Relaxed structures from a DFT study of the gas-phase protolysis TaBr3I2 + HI → TaBr2I3 + HBr

They can include metastable forms and fragments. Learned potentials proposed many of the starting structures.

A free molecule (3 Br, 2 I and 1 Ta atoms, singlet), relaxed in ωB97X-D3(BJ):
6
pbc="F F F"
Ta 0.039 -0.013 0.004
Br 2.321 -0.776 0.221
Br -0.741 -2.342 0.011
Br 0.818 2.317 -0.002
I -1.411 0.477 2.112
I -1.026 0.337 -2.347
